Relaxed structures from a DFT study of interstitial H near the interface of Si3N4 on Si(111)

They can include metastable forms and reference structures, such as a clean host or a free molecule. Learned potentials proposed many of the starting structures, and made any amorphous part.

A periodic cell (H26N83Si172, charge +1), relaxed in r2SCAN:
281
Lattice="11.5491 0 0 0 13.3358 0 -0.9832 0.6514 26.3475" pbc="T T T"
Si 1.622 3.362 0.429
Si 7.435 6.519 0.442
Si 11.096 6.731 0.421
Si 3.682 6.974 0.5
Si 1.789 10.202 0.647
Si 11.226 0.324 0.729
Si 5.285 3.609 0.686
Si 5.694 10.227 0.711
Si 3.486 0.197 0.764
Si 1.657 5.72 0.791
Si 9.318 10.259 0.922
Si 9.343 3.393 0.995
Si 7.493 0.196 1.143
Si 11.318 9.027 1.251
Si 7.477 8.867 1.386
Si 5.449 5.765 1.523
Si 3.684 9.122 1.454
Si 1.572 12.41 1.497
Si 5.465 12.425 1.546
Si 3.493 2.405 1.562
Si 7.261 2.488 1.606
Si 9.329 5.668 1.594
Si 11.332 2.438 1.709
Si 9.434 12.439 1.808
H 1.685 5.624 2.426
Si 11.312 9.033 3.717
Si 7.454 8.998 3.79
Si 3.66 9.069 3.818
Si 3.554 2.386 3.912
Si 7.389 2.431 3.942
Si 9.347 5.74 3.934
Si 5.525 5.771 3.891
Si 1.634 12.402 3.867
Si 5.49 12.423 3.887
Si 11.317 2.378 4.022
Si 1.682 5.716 4.133
Si 9.426 12.402 4.087
Si 1.694 8.005 4.603
Si 9.396 7.968 4.637
Si 3.578 11.287 4.618
Si 7.422 11.261 4.608
Si 5.49 1.298 4.716
Si 3.646 4.587 4.721
Si 7.421 4.633 4.722
Si 11.25 4.6 4.734
Si 5.537 7.969 4.692
Si 11.333 11.225 4.695
Si 1.675 1.259 4.761
Si 9.331 1.316 4.755
Si 1.696 7.93 6.996
Si 5.524 7.965 7.043
Si 9.379 7.952 6.999
Si -0.233 11.277 7.034
Si 3.598 11.282 6.963
Si 7.415 11.283 6.982
Si 1.682 1.272 7.105
Si 5.516 1.293 7.067
Si 9.34 1.288 7.105
Si 3.611 4.596 7.099
Si 7.446 4.627 7.068
Si 11.282 4.605 7.093
Si 1.694 10.171 7.748
Si 9.353 10.184 7.725
Si -0.242 6.837 7.785
Si 3.616 6.82 7.828
Si 7.44 6.848 7.809
Si 5.502 10.193 7.812
Si 3.616 13.474 7.812
Si 1.658 3.505 7.879
Si 5.556 3.504 7.901
Si 9.342 3.493 7.901
Si -0.263 13.518 7.854
Si 7.408 13.492 7.875
Si 9.353 10.182 10.046
Si -0.231 6.821 10.13
Si 1.694 10.186 10.066
Si 3.637 13.463 10.145
Si 3.633 6.789 10.194
Si 7.42 6.833 10.157
Si 5.501 10.191 10.175
Si -0.255 13.552 10.225
Si 1.649 3.517 10.251
Si 5.58 3.508 10.28
Si 9.343 3.477 10.272
Si 7.402 13.485 10.271
Si -0.251 9.082 10.726
Si 3.616 2.357 10.844
Si 7.449 9.068 10.85
Si 9.356 5.74 10.887
Si 3.564 9.029 10.851
Si 1.695 12.402 10.889
Si 9.373 12.367 10.893
Si 1.687 5.756 11.023
Si -0.278 2.441 11.135
Si 5.555 5.725 11.126
Si 5.478 12.362 11.128
Si 7.449 2.342 11.193
Si -0.275 9.083 13.011
Si 3.606 2.349 13.136
Si 9.356 5.809 13.203
Si 3.481 9.048 13.161
Si 7.401 9.084 13.166
Si 9.383 12.346 13.214
Si 1.673 12.455 13.222
Si 1.779 5.808 13.409
Si -0.297 2.575 13.565
Si 5.597 5.735 13.568
Si 5.406 12.318 13.567
Si 7.471 2.306 13.661
Si 9.366 8.051 13.882
Si -0.197 11.255 13.891
Si 1.662 1.366 14.034
Si 5.438 8.09 14.008
Si 7.455 11.247 14.034
Si 3.643 4.478 14.09
Si 1.532 8.064 14.081
Si -0.249 5.038 14.208
Si 3.391 11.127 14.179
Si 9.538 1.069 14.299
Si 5.315 1.212 14.343
Si 7.636 4.66 14.348
H 7.644 11.038 15.502
N 9.682 8.228 15.598
N 5.391 8.696 15.629
N 0.153 11.224 15.628
N 1.946 1.45 15.743
N 3.525 3.874 15.691
H 7.089 2.15 15.791
N -0.541 5.874 15.822
N 1.04 8.432 15.802
N 3.003 10.457 15.817
N 9.854 13.585 15.854
N 8.089 4.819 16.043
H 9.367 9.118 15.976
N 4.772 1.229 16.072
H 6.143 8.351 16.224
Si 3.334 2.238 16.316
Si -0.421 7.618 16.317
Si 1.333 10.109 16.325
H 1.53 0.769 16.385
Si 9.72 5.01 16.637
Si 4.304 9.572 16.627
H -0.304 3.17 16.652
Si -0.578 12.4 16.659
N 7.151 2.253 16.804
N 10.27 3.383 16.829
Si 8.768 13.357 17.189
Si 7.098 3.945 17.262
Si 4.02 4.394 17.277
N 7.046 13.011 17.259
Si 5.944 1.151 17.372
N 5.624 4.623 17.509
H 3.223 7.631 17.505
H 8.188 7.844 17.535
H 3.52 12.438 17.576
H 1.982 5.419 17.669
N 5.224 10.572 17.672
N 9.674 11.905 17.658
N 0.652 13.059 17.733
N 3.658 8.506 17.79
N 3.25 2.871 17.893
N 2.923 5.526 18.034
N 10.844 8.155 18.049
N 0.999 10.403 18.024
Si 6.618 11.503 18.029
H 0.314 0.561 18.201
N 9.592 5.8 18.165
Si 9.64 2.713 18.265
N 9.386 1.04 18.423
Si 9.281 7.425 18.402
N 7.856 10.358 18.526
N 3.225 12.163 18.508
N 8.17 3.609 18.637
Si 1.559 11.94 18.71
H 10.149 5.387 18.905
N 5.135 1.431 19.014
Si 0.09 9.339 19.037
H 0.162 3.511 19.128
Si 9.25 11.213 19.131
Si 4.46 11.156 19.169
Si 4.44 8.373 19.294
Si 3.76 2.545 19.449
N -0.593 2.897 19.405
N 6.133 8.114 19.365
H 7.339 1.068 19.543
N 5.894 12.065 19.477
Si 3.074 5.568 19.742
Si 7.349 9.254 19.676
Si 8.701 0.665 19.935
H 1.638 1.711 19.909
N 8.481 7.775 19.995
N 10.35 10.159 20.004
N 3.712 7.114 20.141
Si 7.791 4.179 20.166
Si 5.591 13.582 20.165
N 4.058 4.149 20.271
N 6.604 5.413 20.283
N 4.135 9.812 20.258
N 8.603 12.327 20.309
N 1.185 8.997 20.352
N 1.51 11.965 20.444
N 2.438 1.958 20.487
N 1.522 6.101 20.536
Si 6.832 7.012 20.463
Si 2.204 7.683 20.816
H 9.087 7.877 20.817
N 9.286 4.519 20.93
Si 10.379 3.157 20.974
N 9.18 1.815 21.148
N 6.775 3.236 21.227
Si 5.504 4.406 21.212
N 7.207 9.936 21.215
N 4.378 12.958 21.264
Si 1.369 10.485 21.369
N 6.578 0.651 21.566
Si 2.777 12.505 21.614
Si 7.748 11.552 21.709
N 0.337 3.905 21.78
Si 10.219 10.111 21.778
Si 0.669 5.568 21.908
Si 7.616 1.96 21.962
Si 3.779 9.648 22.023
N 6.528 7.356 22.137
Si 2.069 1.937 22.195
N 2.75 10.931 22.336
N 2.737 8.259 22.358
Si 9.426 5.033 22.519
N -0.838 6.202 22.523
Si 6.607 8.975 22.544
N 0.156 10.435 22.518
N 9.128 11.174 22.602
Si 5.496 13.136 22.568
N 9.616 8.703 22.749
N 2.43 13.661 22.771
N 5.178 4.985 22.86
N 6.538 11.892 23.009
H 2.613 5.489 23.106
N 5.082 9.548 23.067
N 0.578 1.879 23.16
N 3.32 2.687 23.245
N 8.044 5.499 23.308
N 1.694 5.89 23.292
N 9.948 3.621 23.417
Si 6.447 6.111 23.374
Si 0.09 3.487 23.464
Si 10.485 7.482 23.632
N 7.809 1.911 23.663
Si 1.991 7.556 23.751
Si 8.911 9.925 23.786
Si 3.302 1.068 24.022
Si 4.383 3.851 23.988
N 4.967 13.907 24.012
N 0.434 8.205 24.142
N 7.294 9.533 24.083
Si 5.951 10.656 24.069
Si 0.202 9.95 24.174
Si 6.356 1.532 24.555
Si 9.115 2.671 24.583
Si 0.579 1.669 24.869
N 5.593 2.989 24.871
H 3.943 8.068 24.875
N 10.18 10.172 24.906
Si 8.339 5.702 24.985
H 2.036 11.21 24.956
N 0.649 3.446 25.126
N 6.721 6.45 25.147
N 9.651 6.898 25.104
N 3.023 7.707 25.118
H 6.278 3.669 25.2
H 4.939 12.259 25.204
N 10.343 1.46 25.348
H 3.385 5.586 25.299
N 1.144 10.841 25.262
H 10.141 11.112 25.286
N 2.159 0.973 25.375
N 3.866 4.699 25.379
N 5.061 11.258 25.376
N 8.535 4.044 25.596
H 7.673 13.338 25.598
H 8.147 11.296 25.833
N 7.076 0.777 25.86

A periodic cell (H26N83Si172, net moment 1 μB), relaxed in r2SCAN:
281
Lattice="11.5491 0 0 0 13.3358 0 -0.9832 0.6514 26.3475" pbc="T T T"
Si 7.418 6.517 0.439
Si 11.141 6.688 0.383
Si 1.605 3.411 0.498
Si 11.255 9.113 0.465
Si 3.613 6.931 0.571
Si 1.831 10.237 0.576
Si 11.23 0.339 0.739
Si 5.273 3.614 0.708
Si 5.668 10.223 0.726
Si 3.499 0.213 0.785
Si 9.248 10.303 0.856
Si 9.345 3.413 1.005
Si 7.5 0.208 1.16
Si 1.635 5.72 1.182
Si 7.463 8.861 1.387
Si 5.443 5.775 1.53
Si 3.666 9.103 1.456
Si 1.576 12.418 1.494
Si 3.48 2.411 1.583
Si 7.262 2.503 1.62
Si 9.326 5.715 1.574
Si 5.472 12.428 1.557
Si 11.324 2.439 1.725
Si 9.457 12.446 1.809
H 11.296 9.045 2.491
Si 1.657 5.709 3.671
Si 7.437 9.007 3.797
Si 3.621 9.08 3.821
Si 3.553 2.413 3.924
Si 9.355 5.731 3.922
Si 5.509 5.77 3.892
Si 1.635 12.414 3.871
Si 5.481 12.431 3.898
Si 7.378 2.443 3.955
Si 11.3 2.4 4.033
Si 11.305 9.055 4.027
Si 9.411 12.412 4.093
Si 3.565 4.645 4.631
Si 1.719 7.9 4.587
Si 3.573 11.29 4.619
Si 7.415 11.264 4.609
Si 1.669 1.276 4.744
Si 5.481 1.307 4.715
Si 9.324 1.326 4.749
Si 7.418 4.649 4.709
Si 11.314 4.645 4.655
Si 9.344 7.943 4.681
Si 5.515 7.975 4.671
Si 11.331 11.295 4.76
Si -0.255 4.62 7.022
Si 3.591 4.616 7.02
Si 1.701 7.914 6.972
Si 9.361 7.944 7.034
Si 5.513 7.97 7.029
Si 3.593 11.288 6.963
Si 7.413 11.29 6.984
Si 1.681 1.285 7.093
Si 5.512 1.301 7.063
Si 9.336 1.296 7.099
Si 7.444 4.632 7.055
Si -0.233 11.306 7.085
Si 1.696 10.156 7.729
Si 9.351 10.187 7.725
Si 1.659 3.523 7.845
Si -0.237 6.831 7.769
Si 3.615 6.814 7.816
Si 7.421 6.845 7.812
Si 5.5 10.196 7.801
Si 3.612 13.482 7.8
Si -0.26 0.21 7.866
Si 5.534 3.524 7.855
Si 9.359 3.51 7.862
Si 7.406 13.5 7.866
Si 1.696 10.182 10.05
Si 9.353 10.182 10.046
Si -0.228 6.817 10.114
Si 3.636 13.466 10.133
Si 1.652 3.522 10.223
Si 5.575 3.514 10.244
Si 9.349 3.481 10.24
Si 3.637 6.786 10.181
Si 7.414 6.83 10.156
Si 5.502 10.192 10.165
Si -0.251 13.563 10.231
Si 7.404 13.487 10.261
Si -0.246 9.077 10.714
Si 3.618 2.362 10.826
Si 3.567 9.026 10.839
Si 7.448 9.067 10.844
Si 9.359 5.738 10.872
Si 1.699 12.398 10.877
Si 9.376 12.37 10.885
Si 1.69 5.755 11.01
Si -0.274 2.451 11.122
Si 5.553 5.72 11.119
Si 5.479 12.363 11.114
Si 7.45 2.35 11.162
Si -0.27 9.076 13.002
Si 3.61 2.348 13.123
Si 9.362 5.802 13.19
Si 3.485 9.043 13.151
Si 7.403 9.079 13.162
Si 9.386 12.341 13.205
Si 1.679 12.449 13.212
Si 1.784 5.801 13.399
Si 7.474 2.304 13.639
Si -0.292 2.571 13.552
Si 5.599 5.729 13.559
Si 5.409 12.315 13.555
Si 9.37 8.043 13.874
Si -0.193 11.249 13.883
Si 1.668 1.362 14.022
Si 5.441 8.084 14.004
Si 7.457 11.243 14.028
Si 3.648 4.474 14.086
Si 1.537 8.057 14.073
Si -0.245 5.03 14.2
Si 3.395 11.121 14.173
Si 9.54 1.064 14.288
Si 5.318 1.209 14.333
Si 7.64 4.654 14.336
H 7.643 11.039 15.499
N 9.684 8.218 15.596
N 5.388 8.687 15.631
N 0.152 11.216 15.628
N 1.949 1.449 15.736
N 3.531 3.87 15.692
H 7.103 2.132 15.788
N -0.536 5.867 15.822
N 1.045 8.426 15.802
N 3.005 10.453 15.82
N 9.854 13.582 15.855
N 8.095 4.805 16.038
H 9.381 9.116 15.964
N 4.776 1.224 16.07
H 6.142 8.343 16.223
Si 3.337 2.233 16.31
Si -0.417 7.609 16.308
Si 1.334 10.103 16.32
H 1.539 0.761 16.371
H -0.3 3.159 16.645
Si 9.724 5.002 16.632
Si 4.305 9.566 16.626
Si -0.579 12.395 16.653
N 7.161 2.237 16.801
N 10.279 3.379 16.841
Si 8.769 13.356 17.189
Si 7.108 3.931 17.255
Si 4.029 4.385 17.275
N 7.048 13.004 17.268
Si 5.945 1.144 17.369
N 5.634 4.605 17.514
H 3.229 7.627 17.511
H 8.185 7.851 17.535
H 3.526 12.427 17.575
H 1.999 5.43 17.664
N 5.225 10.563 17.678
N 9.677 11.902 17.663
N 0.654 13.053 17.728
N 3.66 8.503 17.797
N 3.254 2.863 17.893
N 2.94 5.523 18.034
N 10.845 8.15 18.048
N 1.001 10.398 18.026
Si 6.618 11.496 18.033
H 0.324 0.561 18.191
N 9.584 5.796 18.16
Si 9.649 2.706 18.272
N 9.392 1.032 18.43
Si 9.281 7.422 18.393
N 7.857 10.356 18.536
N 3.229 12.159 18.509
N 8.175 3.597 18.636
Si 1.562 11.939 18.703
H 10.126 5.379 18.908
N 5.139 1.423 19.02
Si 0.094 9.331 19.033
H 0.165 3.502 19.138
Si 9.251 11.211 19.133
Si 4.46 11.15 19.173
Si 4.442 8.371 19.301
N -0.587 2.885 19.417
N 6.136 8.116 19.375
H 7.344 1.052 19.548
Si 3.762 2.54 19.451
N 5.896 12.055 19.486
Si 3.084 5.565 19.742
Si 7.356 9.251 19.686
Si 8.708 0.659 19.942
H 1.634 1.723 19.921
N 8.484 7.768 19.993
N 10.348 10.151 20.007
Si 7.789 4.165 20.165
N 3.717 7.113 20.152
Si 5.596 13.574 20.172
N 4.062 4.146 20.271
N 6.607 5.405 20.287
N 4.132 9.808 20.267
N 8.617 12.319 20.326
N 1.187 8.994 20.357
N 1.513 11.972 20.439
N 2.441 1.956 20.496
N 1.527 6.1 20.525
Si 6.834 7.004 20.464
Si 2.208 7.677 20.827
H 9.098 7.854 20.808
N 9.283 4.505 20.927
Si 10.384 3.15 20.987
N 9.185 1.806 21.156
N 6.772 3.222 21.226
Si 5.505 4.4 21.218
N 7.225 9.935 21.23
N 4.382 12.955 21.275
Si 1.371 10.492 21.35
N 6.593 0.63 21.573
Si 2.777 12.513 21.621
Si 7.747 11.561 21.724
N 0.334 3.905 21.781
Si 10.21 10.106 21.773
Si 0.659 5.565 21.885
Si 7.621 1.953 21.97
Si 3.771 9.642 22.033
N 6.531 7.354 22.136
Si 2.074 1.949 22.21
N 2.74 10.928 22.335
N 2.73 8.25 22.378
Si 9.422 5.029 22.512
N 10.7 6.215 22.475
Si 6.598 8.97 22.545
N 0.146 10.451 22.498
N 9.132 11.172 22.631
Si 5.499 13.136 22.582
N 9.619 8.706 22.767
N 2.427 13.666 22.781
N 5.175 4.989 22.857
N 6.537 11.884 23.025
H 2.575 5.456 23.134
N 5.08 9.548 23.07
N 0.601 1.918 23.195
N 3.334 2.691 23.243
N 8.038 5.486 23.299
N 1.661 5.883 23.285
N 9.956 3.631 23.419
Si 6.447 6.107 23.377
Si 0.102 3.525 23.492
Si 10.489 7.459 23.621
N 7.821 1.903 23.666
Si 1.981 7.536 23.776
Si 8.886 9.907 23.776
Si 3.305 1.078 24.035
Si 4.388 3.858 23.997
N 4.972 13.915 24.016
N 0.422 8.219 24.133
N 7.286 9.517 24.097
Si 0.276 9.954 24.126
Si 5.938 10.652 24.085
Si 6.363 1.542 24.564
Si 9.125 2.673 24.591
H 2.066 11.287 24.843
Si 0.594 1.717 24.907
N 5.607 3 24.861
N 10.202 10.248 24.936
Si 8.339 5.681 24.982
H 3.907 7.97 24.966
H 10.173 11.27 25.012
N 6.728 6.453 25.136
N 9.687 6.834 25.071
N 0.639 3.496 25.165
H 6.282 3.675 25.217
N 2.96 7.662 25.171
N 1.202 10.885 25.183
H 4.955 12.26 25.229
H 3.335 5.554 25.32
N 2.17 1.001 25.39
N 10.353 1.471 25.35
N 3.865 4.694 25.387
N 5.035 11.252 25.378
N 8.526 4.033 25.598
H 7.673 13.351 25.612
H 8 11.386 25.779
N 7.077 0.791 25.871

A periodic cell (H26N83Si172, charge -1), relaxed in r2SCAN:
281
Lattice="11.5491 0 0 0 13.3358 0 -0.9832 0.6514 26.3475" pbc="T T T"
Si 1.614 3.4 0.5
Si 7.425 6.509 0.456
Si 11.135 6.7 0.467
Si 3.606 6.925 0.573
Si 1.788 10.205 0.642
Si 11.224 0.315 0.741
Si 5.275 3.607 0.713
Si 5.683 10.208 0.72
Si 3.493 0.195 0.783
Si 9.319 10.262 0.906
Si 9.343 3.395 0.997
Si 7.496 0.189 1.159
Si 1.635 5.695 1.191
Si 11.314 9.026 1.185
Si 7.481 8.864 1.387
Si 5.439 5.77 1.533
Si 3.676 9.104 1.457
Si 1.577 12.406 1.509
Si 3.486 2.391 1.581
Si 7.26 2.482 1.611
Si 9.32 5.674 1.59
Si 5.469 12.41 1.552
Si 11.323 2.42 1.722
Si 9.437 12.426 1.823
H 11.317 7.091 2.985
Si 11.327 8.637 3.549
Si 1.678 5.691 3.67
Si 7.451 8.991 3.794
Si 3.654 9.072 3.82
Si 3.565 2.384 3.927
Si 7.386 2.409 3.949
Si 5.509 5.746 3.897
Si 9.336 5.7 3.929
Si 1.593 12.376 3.888
Si 5.493 12.405 3.895
Si 11.306 2.384 4.033
Si 9.484 12.364 4.106
Si 3.566 4.613 4.631
Si 11.316 4.637 4.644
Si 1.753 7.89 4.551
Si 9.358 7.928 4.631
Si 3.567 11.287 4.607
Si 7.444 11.26 4.593
Si 1.671 1.246 4.736
Si 5.489 1.278 4.708
Si 9.332 1.286 4.739
Si 7.412 4.609 4.711
Si 5.532 7.961 4.668
Si 11.342 11.072 4.651
Si 1.705 7.927 6.936
Si -0.252 4.611 7.01
Si 3.595 4.604 7.017
Si 5.521 7.96 7.023
Si 9.381 7.953 6.986
Si -0.227 11.29 6.98
Si 3.593 11.277 6.952
Si 7.422 11.279 6.969
Si 1.678 1.274 7.084
Si 5.517 1.29 7.059
Si 9.346 1.286 7.09
Si 7.443 4.619 7.055
Si -0.229 6.832 7.748
Si 1.681 10.161 7.716
Si 9.371 10.19 7.705
Si 1.658 3.514 7.842
Si 3.608 6.814 7.801
Si 7.441 6.846 7.791
Si 5.503 10.191 7.793
Si -0.26 13.509 7.842
Si 3.611 13.473 7.796
Si 5.533 3.515 7.865
Si 9.361 3.502 7.86
Si 7.412 13.491 7.862
Si 1.694 10.186 10.037
Si 9.357 10.184 10.027
Si -0.226 6.821 10.097
Si 7.42 6.831 10.139
Si 3.635 13.465 10.13
Si 1.649 3.521 10.22
Si 5.572 3.511 10.25
Si 9.35 3.48 10.238
Si 3.634 6.787 10.169
Si 5.501 10.19 10.157
Si -0.251 13.558 10.211
Si 7.405 13.485 10.258
Si -0.247 9.08 10.71
Si 3.612 2.36 10.832
Si 3.562 9.028 10.833
Si 7.452 9.068 10.835
Si 9.362 5.741 10.869
Si 1.695 12.399 10.877
Si 9.378 12.369 10.882
Si 1.687 5.757 11.006
Si -0.276 2.446 11.119
Si 5.554 5.725 11.111
Si 5.477 12.362 11.112
Si 7.45 2.35 11.165
Si -0.272 9.082 12.998
Si 3.604 2.352 13.127
Si 3.482 9.047 13.147
Si 9.361 5.808 13.19
Si 7.403 9.083 13.154
Si 9.385 12.346 13.203
Si 1.676 12.454 13.212
Si 1.778 5.807 13.397
Si 7.472 2.308 13.644
Si -0.296 2.575 13.552
Si 5.599 5.735 13.556
Si 5.406 12.319 13.554
Si 9.369 8.05 13.873
Si -0.195 11.254 13.884
Si 1.663 1.366 14.029
Si 5.439 8.091 14
Si 7.455 11.247 14.024
Si 3.645 4.481 14.087
Si 1.533 8.063 14.073
Si -0.249 5.036 14.205
Si 3.391 11.124 14.172
Si 9.539 1.067 14.291
Si 5.315 1.214 14.335
Si 7.641 4.66 14.342
H 7.641 11.04 15.495
N 9.683 8.226 15.594
N 5.389 8.697 15.625
N 0.151 11.223 15.627
N 1.946 1.457 15.742
N 3.528 3.88 15.692
H 7.097 2.147 15.791
N -0.539 5.874 15.825
N 1.041 8.432 15.8
N 3.003 10.457 15.816
N 9.854 13.589 15.855
N 8.098 4.811 16.042
H 9.37 9.118 15.968
N 4.773 1.232 16.07
H 6.143 8.355 16.218
Si 3.336 2.243 16.313
Si -0.42 7.618 16.313
Si 1.332 10.108 16.322
H 1.533 0.775 16.382
Si 9.726 5.008 16.644
Si 4.304 9.572 16.626
H -0.297 3.167 16.66
Si -0.581 12.4 16.656
N 7.155 2.249 16.804
N 10.282 3.386 16.855
Si 8.768 13.362 17.191
Si 7.107 3.941 17.263
Si 4.026 4.396 17.278
N 7.047 13.012 17.261
Si 5.943 1.152 17.371
N 5.632 4.619 17.508
H 3.228 7.631 17.509
H 8.195 7.854 17.538
H 3.52 12.428 17.57
H 1.993 5.429 17.67
N 5.223 10.572 17.673
N 9.673 11.906 17.659
N 0.651 13.058 17.731
N 3.662 8.506 17.793
N 3.254 2.874 17.894
N 2.934 5.53 18.038
N 10.846 8.157 18.046
N 1 10.403 18.023
Si 6.616 11.504 18.031
H 0.311 0.558 18.201
N 9.588 5.803 18.169
Si 9.65 2.714 18.288
N 9.389 1.04 18.43
Si 9.285 7.428 18.406
N 7.854 10.358 18.526
N 3.225 12.162 18.505
N 8.173 3.607 18.643
Si 1.559 11.94 18.709
H 10.095 5.37 18.933
N 5.133 1.433 19.014
Si 0.093 9.339 19.039
Si 9.248 11.213 19.132
H 0.16 3.508 19.167
Si 4.458 11.157 19.173
Si 4.441 8.375 19.3
N -0.594 2.889 19.438
N 6.134 8.111 19.366
H 7.336 1.069 19.539
Si 3.759 2.551 19.454
N 5.891 12.069 19.476
Si 3.077 5.573 19.749
Si 7.348 9.253 19.677
Si 8.696 0.666 19.94
H 1.643 1.701 19.922
N 8.483 7.776 19.998
N 10.35 10.158 20.002
N 3.713 7.119 20.149
Si 7.791 4.176 20.176
Si 5.587 13.584 20.168
N 4.063 4.155 20.273
N 6.606 5.412 20.286
N 4.134 9.814 20.261
N 8.597 12.327 20.305
N 1.19 8.999 20.353
N 1.51 11.971 20.442
N 2.439 1.971 20.494
N 1.524 6.106 20.534
Si 6.832 7.011 20.471
Si 2.206 7.685 20.832
H 9.086 7.88 20.822
N 9.285 4.52 20.935
Si 10.379 3.154 21.015
N 9.173 1.811 21.155
N 6.773 3.235 21.234
Si 5.505 4.41 21.225
N 7.201 9.937 21.212
N 4.375 12.959 21.264
Si 1.367 10.49 21.369
N 6.575 0.65 21.566
Si 2.773 12.514 21.621
Si 7.741 11.551 21.71
N 0.344 3.912 21.79
Si 10.216 10.106 21.782
Si 0.665 5.574 21.908
Si 7.613 1.957 21.975
Si 3.774 9.647 22.035
N 6.531 7.356 22.14
Si 2.071 1.958 22.211
N 2.748 10.935 22.334
N 2.735 8.258 22.376
Si 9.426 5.041 22.524
N -0.841 6.211 22.515
Si 6.607 8.976 22.548
N 0.153 10.445 22.511
N 9.122 11.174 22.593
Si 5.492 13.14 22.573
N 9.611 8.703 22.752
N 2.427 13.674 22.773
N 5.181 4.993 22.865
N 6.533 11.892 23.006
H 2.605 5.486 23.115
N 5.083 9.551 23.067
N 0.597 1.915 23.192
N 3.333 2.695 23.244
N 8.05 5.503 23.316
N 1.685 5.892 23.288
N 9.953 3.612 23.397
Si 6.455 6.114 23.391
Si 0.103 3.522 23.495
N 7.817 1.899 23.669
Si 10.484 7.479 23.65
Si 1.977 7.552 23.78
Si 8.91 9.93 23.789
Si 3.299 1.077 24.034
Si 4.39 3.857 24.002
N 4.966 13.914 24.011
N 0.427 8.219 24.125
N 7.294 9.536 24.079
Si 5.948 10.657 24.076
Si 0.206 9.96 24.172
Si 6.361 1.531 24.566
Si 9.126 2.67 24.589
Si 0.585 1.706 24.906
N 5.609 2.993 24.861
N 10.184 10.194 24.89
Si 8.354 5.705 25.002
H 3.909 7.985 24.974
H 2.06 11.191 24.954
N 6.728 6.454 25.147
N 9.684 6.87 25.116
N 0.635 3.488 25.165
H 6.287 3.668 25.212
N 2.965 7.667 25.174
H 4.952 12.259 25.226
H 3.338 5.55 25.325
N 1.154 10.85 25.25
H 10.143 11.127 25.283
N 2.166 0.996 25.387
N 10.35 1.468 25.352
N 3.868 4.689 25.393
N 5.051 11.254 25.375
N 8.54 4.036 25.591
H 7.675 13.333 25.611
H 8.112 11.311 25.819
N 7.071 0.769 25.868
